Within r2SCAN meta-GGA, LaRu<sub>2</sub>Ga<sub>2</sub> in I4/mmm, tetragonal is found to have a DOS asymmetry about the Fermi level (excess of states just below over just above) of 35 % and a min(DOS just below E<sub>F</sub>, DOS just above E<sub>F</sub>) of 0.47 per eV per atom.